Within evGW0@r2SCAN, Li2HfZr3N6 (Cm) is found to have a computed VBM–CBM gap of 2.7 eV.